* amorphous InGaZnO₄ cooled from the melt at 3 K/ps, Ga atom (bonded to 4 O; 3.22 Å from the defect) at an O vacancy (charge 0; the missing O was bonded to 2 Ga and 1 Zn; nearest metals Zn at 1.4 Å, Ga at 1.6 Å, Ga at 2.6 Å, Ga at 3.2 Å and Zn at 3.5 Å): LAK on r2SCAN geometries (remark: such values missed their lab check; a learned potential made the glass; the sign means little, as η is near 1) ⁷¹Ga C_Q 13.4 MHz
* amorphous Si₃N₄ surface with 4.3 NH₂ nm⁻² and 4.3 NH nm⁻², bis(acetylacetonato)dioxomolybdenum adsorbed, in-plane cell area 2.33 nm²: r2SCAN+rVV10 (remark: not checked against measurements; one patch of a glass that a learned potential made; the slab has a lower form) adsorption energy of the intact molecule, negative when bound -1.21 eV